formula & symmetry & system & method & remark & result \\
\hline
Ta$_2$Hf$_2$S$_5$Se$_3$ & P3m1 & at 3 GPa & rev-vdW-DF2 & - & density of states within about 0.4 eV of the Fermi level 0.350 states/eV per atom \\
AgLi$_5$Y$_4$La$_2$ & I4/mmm & - & r2SCAN & - & density of states within about 0.4 eV of the Fermi level 1.049 states/eV per atom \\
Nb$_2$TiScSi$_2$ & Ima2 & - & r2SCAN & - & density of states within about 0.4 eV of the Fermi level 0.672 states/eV per atom \\
AgCuLa$_2$Sr$_2$O$_8$ & Amm2 & - & vdW-DF3-opt2 & - & density of states within about 0.4 eV of the Fermi level 0.236 states/eV per atom \\
FeIr$_3$ & Cmcm & +1% biaxial strain in the (001) plane & HSE06 & - & density of states within about 0.4 eV of the Fermi level 0.504 states/eV per atom; largest spin moment on one atom 3.583 μB \\
Ca2V2Ni11Pd & I4/mmm & at 2 GPa & r2SCAN & - & density of states within about 0.4 eV of the Fermi level 0.824 states/eV per atom \\
Mn2Rh3Ge & P63/mmc & - & PBEsol & not the ground state & density of states within about 0.4 eV of the Fermi level 0.700 states/eV per atom; spin polarisation near the Fermi level 12.82 %; shear modulus (Hill average) 59.25 GPa; Young's modulus (Hill average) 160.2 GPa; elastic constant C11 277.4 GPa; elastic constant C12 123.6 GPa \\
FeSi5 & I4/mcm & -3% biaxial strain in the (001) plane, other dimensions held & MS-PBEl & - & density of states within about 0.4 eV of the Fermi level 0.448 states/eV per atom; energy relative to the unstrained cell 28.92 meV/atom; mean in-plane stress, positive in tension -12.84 GPa \\
Ti$_4$HfS$_{10}$ & P$\bar{3}$m1 & -3% biaxial strain in the (0001) plane & MS-PBEl & - & density of states within about 0.4 eV of the Fermi level 0.145 states/eV per atom \\
W$_2$NbTa$_3$C$_3$ & P3m1 & P3m1 order with 0% unlike pairs & HSEsol & - & density of states within about 0.4 eV of the Fermi level 0.285 states/eV per atom \\
Ti$_{10}$B$_5$CSi$_4$ & Pm & +1% uniaxial strain along [100] & HSE06 & - & density of states within about 0.4 eV of the Fermi level 0.321 states/eV per atom \\
Au$_5$Ag$_3$Ti$_4$ & I4mm & I4mm order with 60% unlike pairs & r2SCAN & - & density of states within about 0.4 eV of the Fermi level 0.400 states/eV per atom; energy relative to the Imm2 order 1.620 meV/atom \\